Calculated properties

| formula | space group | theory | result |
|---|---|---|---|
| dimanganese nitride | I4₁/amd | r2SCAN | E_f -0.48 eV per atom |
| Ga2Ge3N4 | P1 | r2SCAN | calculated E_g 1.66 eV |